DFT results

Q: What does PBE give for HZO(001) (space group P21/c) (t_film = 5.4 Å)?
A: The CBM depth below vacuum is 3.14 eV.

Q: What does PBE+D3(BJ) give for a 2D form of WMoS4 (space group C2/m) (2 monolayers)?
A: The CBM depth below vacuum is 4.14 eV.

Q: What does PBEsol+D3(BJ) give for LiBeAs(001) (space group P4/nmm) (t_film = 6.1 Å)?
A: The CBM depth below vacuum is 1.99 eV.

Q: What does PBEsol give for Sc4AlN5(010) (space group Immm) (t_film = 6.6 Å)?
A: The CBM depth below vacuum is 3.36 eV.

Q: What does WC give for a 2D form of ScBiSb2Te6 (remark: doubtful)?
A: The CBM depth below vacuum is 4.03 eV.

Q: What does PBE+D3(BJ) give for La4S5O(010) (space group Cm) (t_film = 6.4 Å)?
A: The CBM depth below vacuum is 2.42 eV.

Q: What does PBE give for a 2D form of stannic oxide?
A: The CBM depth below vacuum is 5.65 eV.

Q: What does PBEsol+D3 give for a 2D form of InGa5Te5Se (remark: doubtful)?
A: The CBM depth below vacuum is 3.65 eV.